compound & space group & case & functional & volume [Å³ per atom] \\
\hline
Zn2Cd3S3Se2 & #160 & -1.5% [1-100] uniaxial strain & GGA-PBEsol & 23.7 \\
NbTa2N3 & #44 & +2.4% biaxial strain parallel to (001) & r²SCAN & 11.8 \\
BiTe2 & C2/m & - & PET-OMAD-S+D3(BJ) (machine-learned potential) & 30.4 \\
SnCdO2 & #99 & - & DFT-LDA & 16.2 \\